Within scalar-relativistic Hartree-Fock, an isolated system of one neutral palladium atom and one neutral iridium atom (state: lowest found, energy reference: free atoms) (remark: not checked against measurements; lacks spin-orbit coupling, which matters here) is found to have an interatomic potential at 1.8 Å of 6.979 eV, an interatomic potential at 2 Å of 2.639 eV and an interatomic potential at 2.2 Å of 0.623 eV.
Within transition-state theory on r²SCAN+rVV10, butyltrihydroxysilane adsorbed on methylated amorphous SiO2 (a model of SiOCH), with 2.8 Si-CH3 and 1.4 OH per nm² (1.45 nm² cell) (remark: not checked against measurements; one patch of a glass that a learned potential made; the slab may have a lower form) is found to have an Arrhenius activation energy for molecular desorption (250 °C) of 1.01 eV, a log10(A_des / s⁻¹) for molecular desorption at 250 °C of 19.8, a common logarithm of k_des in s⁻¹ for the molecularly adsorbed species leaving intact at 150 °C of 7.8, a common logarithm of k_des in s⁻¹ for the molecularly adsorbed species leaving intact at 250 °C of 10.1, a common logarithm of k_des in s⁻¹ for the molecularly adsorbed species leaving intact at 350 °C of 11.6 and a common logarithm of k_des in s⁻¹ for the molecularly adsorbed species leaving intact at 450 °C of 12.7.
the gas-phase dissociation IrCp(C2H4)⁻ → Ir(C2H4) + Cp⁻ was studied in ωB97M-V//ωB97X-D3(BJ) (remark: not checked against measurements), where its D(0 K) equals 2.98 eV.
tetragonal P42/nmc Hf0.5Zr0.5O2 with Mg substituting 6.25% of the cation sites and charge-compensating vacancies on 3.12% of the O sites (0% biaxial strain relative to the polar phase's (111) plane, lowest-energy orientation for this phase, one Hf15Zr15Mg2O62 SQS cell) was studied in r²SCAN+rVV10 (remark: this method missed its lab check; the tetragonal cell is distorted, and is tetragonal only on average), where its εr^S (static, mean) equals 31.9, its zero-frequency out-of-plane permittivity, strain-clamped, with the fourfold axis roughly 55° from the film normal equals 31.1, its smallest eigenvalue of the static εr tensor at zero strain change equals 20.5, its intermediate principal static κ at fixed strain equals 33.7 and its largest eigenvalue of the static dielectric tensor at fixed strain equals 41.4.
loss of one H atom from adsorbed CH3CH2CH2 to the surface, forming CH3CHCH2* and H*, on Si-terminated CoSi2(111) was studied in harmonic transition-state theory on r²SCAN+rVV10//rev-vdW-DF2 (remark: the same calculation in rev-vdW-DF2 missed its lab check on barriers), where its log10 of the rate constant of the forward reaction in s⁻¹ at 200 °C equals 2.2, its log10 of the rate constant of the forward reaction in s⁻¹ at 300 °C equals 4.0, its log10 of the rate constant of the forward reaction in s⁻¹ at 400 °C equals 5.3 and its 300 °C reverse rate constant per site at unit coverages, log10(k/s⁻¹) equals 6.6.
Within B2GP-PLYP-D3(BJ)//ωB97X-D3(BJ), the gas-phase dissociative electron attachment e⁻ + BMe2(NEtMe) → BMe(NEtMe) + CH3⁻ (remark: not checked against measurements) is found to have an Eth (thermochemical, 0 K) of 4.29 eV.
*CoCl2 → *CoCl + *Cl on the Al/Co-terminated CoAl(110) facet was studied in harmonic transition-state theory on optB88-vdW//rev-vdW-DF2 (remark: the same calculation in rev-vdW-DF2 missed its lab check on barriers; the program warned about an electronic state; it probably has a faster way to split; no saddle was found on the path), where its 300 °C reverse rate constant per site at unit coverages, log10(k/s⁻¹) equals 8.0.
the gas-phase reaction SnMe3Br → SnMe3 + Br was studied in a collision-limit estimate on ωB97M-V//PBE0-D3(BJ) (remark: not checked against measurements), where its maximum possible log10 k∞ at 200 °C, k∞ in s⁻¹ equals -22.2, its maximum possible log10 k∞ at 300 °C, k∞ in s⁻¹ equals -15.4 and its maximum possible log10 k∞ at 400 °C, k∞ in s⁻¹ equals -10.7.